crystal; space group; system; method; total spin population on the As atoms [electrons]; total spin population on the Ga atoms [electrons]; total spin population on the W atoms [electrons]
zinc-blende GaAs; F-43m; interstitial W, charge +3, spin 3/2, about Td symmetry; PBEsol on HSE06 geometries; 0.91; 0.37; 1.73